HfMo2Se6 [#164] by DFT-LDA -> near-Fermi-level density of states (DOS, window half-width ≈ 0.2 eV) 0.383 states/eV per atom
Ba2Ca3As2O2 [I4/mmm] by DFT (PBEsol) -> theoretical smallest direct gap 1.097 eV
ordered TaAs0.5P0.5 [#187], P-6m2-ordered, unlike-pair fraction 62% by DFT (PBEsol) -> theoretical bandgap 0.0 eV
indium monosulfide, sheet by DFT (PBEsol) (remark: without LO-TO splitting) -> highest optical phonon frequency at Γ 291 1/cm
NbWS2Te2, sheet by DFT (PBEsol) -> near-Fermi-level density of states (DOS, window half-width ≈ 0.2 eV) 0.770 states/eV per atom
Sc2InN3 [#164], (0001) biaxial strain, ε = +1% by DFT-LDA -> static dielectric constant ε_0 47
WC-type niobium nitride [#187] by DFT (PBEsol) -> formation energy per atom -1.4 eV atom⁻¹; vs expt.: NbN (phase not stated): formation enthalpy -246.86 kJ/mol (298 K)
ordered Ta0.5Nb0.5N [#123] by DFT (PBE) -> Debye temperature (elastic) 488.6 K
rutile GeO2 [P42/mnm], -2% biaxial strain in the (001) plane by LAK -> m_e* 0.26 m_0
Ca3Hf3Cd2C2 [#115] by r2SCAN meta-GGA -> calculated density 7.087 g/cm3, nearest-neighbor distance averaged over all atoms 2.511 Å, cell length a 4.673 Å, cell length c 9.705 Å, ⟨d⟩ from the Cd site to its 12 NNs 3.348 Å
ScGeSbTe4 [#3] by HSE06 hybrid DFT (remark: doubtful: it includes the strain energy of another functional's geometry) -> energy relative to the F222 ordering -1.689 meV atom⁻¹
Pd2GeSi [Pmn21], +2% biaxial strain in the (100) plane, other dimensions held by DFT (PBEsol) -> theoretical bandgap 0.0 eV
Ga2AlP3 [I-4m2] by GFN1-xTB (tight binding) -> elastic constant C44 48.47 GPa, VRH Poisson's ratio 0.269, theoretical Vickers hardness (H_v, empirical model) 5.721 GPa, isotropic aggregate V_P 6.074 km s⁻¹, S-wave velocity of the polycrystalline material 3.416 km s⁻¹, Debye temperature (elastic) 403.2 K
BiIn2SbTe6 [#160], (001) biaxial strain, ε = -2% by PBE+D3(BJ) -> cell length a 4.225 Å, cell length c 60.09 Å, calculated density 7.113 g/cm3, nearest-neighbor distance averaged over all atoms 2.977 Å, distance from indium to the closest atom in its first coordination shell 2.890 Å, distance from In to its farthest first-shell neighbor 3.091 Å
LiNiGeO4 [#63] by PBE+U -> cell length a 5.368 Å, lattice parameter b 8.848 Å, cell length c 6.177 Å
Pt2NiCu9 [#123] by MACE-MPA-0 (machine-learned potential) -> mean atomic volume 13 Å³ per atom